1. layered hexagonal (held flat) AlN with Be on 16.7% of the cation sites and Sn on 16.7% of the cation sites, stress-free, one quasi-random Al32Be8Sn8N48 cell: r²SCAN+rVV10 average Bader charge per Al atom 2.52 e, average Bader charge per Be atom 1.74 e, average Bader charge per Sn atom 2.15 e, average Bader charge per N atom -2.33 e